Simulation summary

1. TaMo$_{3}$SeS$_{5}$Te$_{2}$ in Cm: r2SCAN (remark: doubtful: it includes the strain energy of another functional's geometry) energy of mixing from TaMo3Se6Te2 and TaMo3S6Te2 in the Cm structure -7.238 meV/atom